compound	space group	system	method	remark	result	experiment
orthorhombic ZnSn₇O₈	Pmm2, no. 25	-	r2SCAN+rVV10	-	computed maximum gap around the Fermi energy 0.803 eV; computed electronic gap between occupied and empty levels 0.803 eV	-
tetragonal Al₆Ni₂IrRu₃	P4mm, no. 99	Cu_Ni defect (site 2 of 2), 1-in-4 replacement	GGA-PBE	doubtful: the average over energy may be far from the value at the Fermi level itself, and can even change the other way	density of states within about 0.4 eV of the Fermi energy 0.359 states/eV per atom	-
(001) orthorhombic CdCl₂ surface	Pnnm, no. 58	film thickness 9.7 Å	WC	doubtful: it includes the strain energy of another functional's geometry	surface energy σ 0.34 J/m^2	-
trigonal Ga₃InS₄	P3m1, no. 156	I_S defect (site 3 of 4), 1-in-16 replacement	DFT-LDA	doubtful: the moment doesn't fit the electron count, so bands are partly filled on this k-mesh	total spin magnetic moment of the cell 0.662 μ_B; highest spin magnetic moment among all atomic sites 0.043 μ_B	-
trigonal GaIn₂SbAs₂	P3m1, no. 156	Si_Ga defect (next to 3 As and 1 Sb), 1-in-6 replacement	MACE-MPA-0 (machine-learned potential)	-	substitution energy E_sub 1.15 eV	-
ZnLi	-	slab cut parallel to the (111) plane, ≈11 Å thick, Li → Cd substitution at the outermost Li sites	DFT-LDA	-	density of states within about 0.2 eV of the Fermi energy 0.374 states/eV per atom	-
GaNi₃	-	slab cut parallel to the (111) plane, ≈8 Å thick, Ga → Ge substitution at the outermost Ga sites	RPBE	-	magnetic moment 0.18 μB/atom	-
rhombohedral SnMg₂GeO₆	R3, no. 146	-	r²SCAN	doubtful: it includes the strain energy of another functional's geometry	formation energy per atom -2.35 eV per atom	-
Ti2ZrN3	I4/mmm	Sn substituting for Ti, 1 in 10	GGA-PBEsol	-	density of states within about 0.4 eV of the Fermi energy 0.378 states/eV per atom	-
ilmenite SnMgO₃	-	neutral V_Mg defect, 40-site supercell	GGA-PBE	-	total spin magnetic moment of the cell 2 μ_B; highest spin magnetic moment among all atomic sites 0.328 μ_B	-
rhombohedral Sn₂STe	R3̄m, no. 166	Bi_Sn defect, 1-in-14 replacement	GGA-PBEsol	-	substitution energy E_sub 0.70 eV	-
trigonal AlGaInSb₃	P3m1, no. 156	neutral V_Sb defect (next to 3 Ga and 1 In), 24-atom cell, chemical potentials of the pure elements	DFT-LDA	doubtful: it includes the strain energy of another functional's geometry	formation energy E_f 2.78 eV	-
ReSSe	-	2D form	WC	-	density of states within about 0.4 eV of the Fermi energy 0.569 states/eV per atom	-
MoP	P-6m2	(11-20) surface, 4.9 Å film	GGA-PBE	-	surface energy σ 2.20 J/m^2	-
hexagonal VTl₂CS	P6̄m2, no. 187	Pb_Tl defect, x_Pb = 7.14%	GGA-PBE	-	density of states within about 0.4 eV of the Fermi energy 0.521 states/eV per atom; spin polarisation in the vicinity of the Fermi level 58.16 %; total spin magnetic moment of the cell 7.219 μ_B; highest spin magnetic moment among all atomic sites 0.999 μ_B	-
(010) orthorhombic VTa₂C₃ surface	Immm, no. 71	film thickness 10.9 Å	r²SCAN	-	computed Eg 0.00 eV	-
trigonal ZrAsBr	P3m1, no. 156	2D form, 2-layer	PBE+D3(BJ)	doubtful	ionization energy 6.01 eV	-
orthorhombic W₂S₃Te	Imm2, no. 44	neutral S_W defect (site 3 of 3), 24-atom cell, chemical potentials of the pure elements	GGA-PBE	doubtful: it includes the strain energy of another functional's geometry	formation energy E_f 5.64 eV	-
(112̄0) trigonal SnSi₅ surface	P3m1, no. 156	H-capped slab of thickness 6.0 Å	r²SCAN	-	EA 3.28 eV	-
(111) fcc Cu surface	-	film thickness 10.3 Å	PET-MAD-S 1.6 (machine-learned potential)	-	surface energy σ 1.59 J/m^2	Cu (Fm-3m): mean surface energy 1.65 J/m²
K	-	slab cut parallel to the (001) plane, ≈8 Å thick, K → Pb substitution at the outermost K sites	rSCAN	doubtful	density of states within about 0.2 eV of the Fermi energy 1.203 states/eV per atom	-
hexagonal NbTa₄N₅	P6̄m2, no. 187	Mo_Nb defect, 1-in-4 replacement	r²SCAN	-	density of states within about 0.4 eV of the Fermi energy 0.065 states/eV per atom	-
(110) tetragonal NiCo₃ surface	P4/mmm, no. 123	film thickness 6.9 Å	GGA-PBEsol	-	mean nearest-neighbor separation 2.384 angstrom; geometric slab thickness excluding atomic radii 5.085 angstrom; minimum interatomic distance 2.377 angstrom	-
InGaBN3	P63/m	-	r2SCAN+rVV10	doubtful: it includes the strain energy of another functional's geometry	E_mix (ref. InB₂N₃ and InGa₂N₃, both P63/mcm) -8.120 meV atom⁻¹	-
hexagonal ZnMgSe₂	P6₃mc, no. 186	-	rSCAN	-	computed maximum gap around the Fermi energy 2.081 eV; computed electronic gap between occupied and empty levels 2.081 eV	-
hexagonal TaSTe	P6̄m2, no. 187	Nb_Ta defect (next to 6 Te), x_Nb = 25%	rev-vdW-DF2	doubtful	c 13.29 angstrom	-
(010) orthorhombic GeSc₂SeTe₃ surface	Imm2, no. 44	film thickness 8.7 Å	GGA-PBEsol	-	EA 4.24 eV	-
monoclinic NbYO₄	P2/c, no. 13	neutral Y_Nb defect, 24-site supercell	GGA-PBE	-	mean outward relaxation of the nearest neighbours around the defect 0.252 angstrom; maximum host-atom displacement Δr_max 0.336 angstrom	-
rhombohedral AlScInLuO₆	R3, no. 146	-	MACE-MPA-0 (machine-learned potential)	-	formation energy per atom -3.04 eV per atom	-
(112̄0) rhombohedral Al₂Ga₂PAs₃ surface	R3m, no. 160	film thickness 7.9 Å	MACE-MPA-0 (machine-learned potential)	-	surface energy σ 0.63 J/m^2	-
(0001) hexagonal NbSi₂ surface	-	film thickness 6.6 Å	GGA-PBE	-	electron work function 4.24 eV	NbSi2 (P6222): work function 4.34 eV
tetragonal AlGaNiRu	P4mm, no. 99	-	PET-OMat-S (machine-learned potential)	-	elastic stiffness c44 88.91 GPa; Poisson's ratio (Voigt–Reuss–Hill average) 0.291; vL (polycrystal) 5.829 km s⁻¹; polycrystalline transverse sound velocity 3.166 km s⁻¹; Debye temperature from elastic constants 446.9 K	-